crystal & system & theory & remark & dissociation energy D_0 [eV] \\
\hline
gas-phase dissociation Ga(NMe2)2⁺ → Ga(NMe2) + NMe2⁺ & - & ωB97M-V//ωB97X-D3(BJ) & not checked against measurements; a ground state's spin is unsure; the ion is taken intact, though it has a lower isomer & 3.57 \\
gas-phase dissociation Hf(OMe)4(NHMe2)⁺ (in loosely held pieces) → Hf(OMe)4 + HNMe2⁺ & - & ωB97M-V//ωB97X-D3(BJ) & not checked against measurements; DFT may falsely share the charge between the ion's pieces & 1.12 \\
gas-phase reaction Mo(OH)$_{3}$⁻ → Mo(OH)$_{2}$⁻ + OH & - & ωB97M-V//ωB97X-D3(BJ) & not checked against measurements & 4.34 \\
the gas-phase dissociation MoCpCl(CO)⁻ → MoCp(CO)⁻ + Cl & - & ωB97M-V//ωB97X-D3(BJ) & not checked against measurements; a ground state's spin is unsure & 5.23 \\
gas-phase dissociation FeCp(NH2)⁻ → FeCp + NH2⁻ & - & ωB97M-V//ωB97X-D3(BJ) & not checked against measurements; a ground state's spin is unsure & 3.67 \\
gas-phase dissociation Co(CO)2(NO)(CNMe)⁻ → Co(CO)2(CNMe) + NO⁻ & CNMe: methyl isocyanide & ωB97M-V//ωB97X-D3(BJ) & not checked against measurements; spin-contaminated & 1.97 \\
the gas-phase dissociation Au(PMe3)⁺ → Au + PMe3⁺ & - & ωB97M-V//ωB97X-D3(BJ) & not checked against measurements & 3.49 \\
fragmentation pathway [GeCl$_{2}$I$_{2}$]⁺ → GeCl$_{2}$I + [I]⁺ (gas phase) & - & ωB97M-V//ωB97X-D3(BJ) & not checked against measurements & 3.06 \\
gas-phase dissociation TiCpMe2⁻ → TiMe2 + Cp⁻ & - & ωB97M-V//ωB97X-D3(BJ) & not checked against measurements & 2.95 \\
gas-phase dissociation MoO(acac)2⁺ → Mo(acac)2⁺ + O & acac: acetylacetonato & ωB97M-V//ωB97X-D3(BJ) & not checked against measurements; far from the other functionals & 6.31 \\
the gas-phase dissociation GeMe2(NH2)⁻ → GeMe(NH2) + CH3⁻ & - & ωB97M-V//ωB97X-D3(BJ) & not checked against measurements & 2.62 \\
gas-phase decomposition of the Pb(OH)$_{2}$⁻ anion to OH⁻ and neutral Pb(OH) & - & ωB97M-V//ωB97X-D3(BJ) & not checked against measurements & 2.39 \\